{"formula": "COOH/Rh(211) with 1.7 EtCp nm⁻² preadsorbed", "case": "simulation cell of 1.78 nm² in the surface plane", "xc": "rev-vdW-DF2", "q_ads (Bader) [e]": -0.35, "ΔΦ (after minus before adsorption) [eV]": 0.20, "ω_max of the adsorbate (harmonic) [cm⁻¹]": 3515}
{"formula": "Cu(111) with no preadsorbed species", "case": "band of the bend of CH bonded to two C and Cu (mixed with the C-C stretch of CH bonded to two C and Cu; C-C stretch of CH bonded to two C; the highest in wavenumber of 8 such; 2 modes per cell) at the reacting site after the step RuCp2 → Ru(C5H5)* + C5H5*, lateral cell size 0.9 nm²", "xc": "DFT (PBEsol)", "remark": "not checked against measurements; the product may have lower forms", "per-cell infrared absorption intensity for light polarized normal to the surface [km/mol]": 0.0}
{"formula": "Si-N bond scission by aqueous HF in Si(NH₂)₂(OH)-NHSiH₃ (a model cluster for Si3N4)", "case": "no added explicit water, 1 mol L⁻¹ etchant, associative reaction path", "xc": "ωB97M-V/SMD//B3LYP-D4", "remark": "this method missed its lab check; probably overstates the barrier, as another protonated group would leave first; ωB97M-V's Si-N barriers are far below those from measured etch rates", "ΔG‡ at 25 °C (maximum rise in G from the reactants or any prior minimum) [kJ/mol]": 116.7, "decadic logarithm of the Eyring–Polanyi rate per bond in s⁻¹ at 25 °C with etchant at 1 mol dm⁻³": -7.6, "per-bond log_10(k_TST/L mol⁻¹ s⁻¹) at 25 °C in the dilute limit": 5.3}
{"formula": "inward diffusion of O at the stepped Ru(10-15) surface", "case": "the most weakly bound atom of an adsorbed layer of 4.9 O atoms/nm² (5 per cell), with the others left on the surface, from its most stable site on the surface to that up to 2.15 Å deep", "xc": "rev-vdW-DF2 + harmonic transition-state theory", "remark": "not checked against measurements", "log10 k (k in s⁻¹) at 200 °C": -10.4, "log10 k (k in s⁻¹) at 300 °C": -6.4, "log10 k (k in s⁻¹) at 400 °C": -3.5}
{"formula": "H elimination from Mo((CH₃)₃CN)2Cl₂* to Mo(CH₃C(CH₂)(CH₃)N)((CH₃)₃CN)Cl₂* + H* on the O-covered (11.4 per nm²) (110) face of molybdenum", "case": "simulation cell of 1.75 nm² in the surface plane", "xc": "r2SCAN+rVV10//rev-vdW-DF2", "remark": "the same calculation in rev-vdW-DF2 missed its lab check on clean surfaces' barriers; the layer has a lower arrangement that the search missed; the barrier may be too high, as the path starts above the reactants' lowest state; the layer rearranges into a higher form than its reference, and a lower one may exist", "ETS relative to the gas-phase reactant [eV]": -0.95, "ETS(covered) − ETS(clean), both relative to the gas phase [eV]": 4.44}
{"formula": "Si (001) (2×1 phase, H-capped elsewhere)", "case": "band of the rock of GeH3 bonded to Ge (2 modes per cell) at the reacting site after the step Ge2H6(g) → Ge2H5* + H* (at the two atoms of one dimer (bare Ge and bare Ge)), lateral cell size 2.4 nm²", "xc": "rev-vdW-DF2", "remark": "not checked against measurements; the product may have lower forms", "per-cell infrared absorption intensity for light polarized normal to the surface [km/mol]": 7.1}
{"formula": "hydroxylated (101) face of α-cristobalite (SiO₂) bearing 4.9 Q³ silanols per nm²", "case": "etch step (*O)3SiF + HF(g) → (*O)2SiF2 + *OH (HF breaking the Si-O back bond; biaxially strained by -2%), periodic slab with a lateral area of 1.57 nm²", "xc": "HSE06-D3(BJ)//r2SCAN+rVV10 with a CCSD(T) cluster correction", "remark": "r2SCAN+rVV10 missed its lab check on barriers; a lower path may exist", "reaction barrier measured from the adsorbed initial state [eV]": 1.85, "energy of the transition state with respect to the infinitely separated reactants [eV]": 1.23, "activation energy of the reverse reaction [eV]": 0.96}
{"formula": "a-Ga-Zn-O (cation ratio Ga:Zn = 2:1)", "case": "O atom (bonded to 3 Ga at 1.84 to 1.93 Å) (the lower in coupling of 2 such), non-defective cell, melt-quench realization 5", "xc": "r2SCAN meta-GGA", "remark": "such values missed their lab check; a learned potential made the glass", "oxygen-17 quadrupolar coupling C_Q [MHz]": 5.31, "ηQ": 0.13}
{"formula": "Mg_3 cluster supported on bare rutile TiO₂(110)", "case": "most stable configuration found, no reaction with the surface", "xc": "DFT (PBEsol)", "remark": "the same calculation in r2SCAN+rVV10 missed its lab check; depends on the slab's thickness", "island binding energy per atom with respect to well-separated adatoms (> 0 if bound) [eV]": -0.13, "dissociation energy for loss of one atom as an isolated adatom [eV]": -0.43, "excess energy per atom relative to the bulk metal [eV]": -0.49, "average binding energy per atom of the supported cluster, free-atom reference (positive = bound) [eV]": 2.20}
{"formula": "a regular Si-O bond near the interface of HfO2/SiO2 on Si0.75Ge0.25(001) strained to Si", "case": "0.5 Å into the amorphous SiO2 from interface 1, the upper (001) face of Si0.75Ge0.25 against SiO2, total charge 0, reaction: Si-O + HCl → Si-Cl + H-O", "xc": "r2SCAN meta-GGA", "remark": "one path at one site in one model; not checked against measurements", "forward energy barrier [eV]": 0.71, "activation energy of the reverse reaction [eV]": 0.65, "ΔE = E_final − E_initial [eV]": 0.06}
{"formula": "adsorbed PH₃ on clean RuO₂(110)", "case": "0.85 intact molecules per nm²", "xc": "rev-vdW-DF2", "remark": "at best metastable, as a reacted form is lower in r2SCAN+rVV10", "shortest bond from adsorbate P to surface Ru [angstrom]": 2.36}
{"formula": "a 4-atom Nb cluster on θ-TaN(0001), with a full layer of NH in the places of the next N", "case": "lowest heaped or upright form", "xc": "DFT (PBEsol)", "remark": "an idealized termination", "r_min(Nb-Nb) within the cluster [angstrom]": 2.60, "nearest-neighbor distance to a surface N atom [angstrom]": 2.08, "cluster net charge from Bader analysis [e]": 2.66, "cluster-projected net spin moment, Hirshfeld scheme [μB]": 1.3, "cluster–support adhesion energy, E_adh (gas-phase cluster fixed in the adsorbed geometry as reference, positive for binding) [eV]": 7.99}